1. activated complex in the gas-phase protolytic reaction between SiHCl2I and HI that yields SiHClI2 and HCl, singlet pathway: ωB97X-D3(BJ) magnitude of the imaginary frequency 320 cm-1, total Hirshfeld charge on the first reactant's atoms 0.07 e
2. the transition state of the gas-phase protolysis RuOF4 + (CH3)3CNH2 → RuO((CH3)3CNH)F3 + HF, singlet path: ωB97X-D3(BJ) magnitude of the imaginary frequency 742 cm-1, total Hirshfeld charge on the first reactant's atoms -0.21 e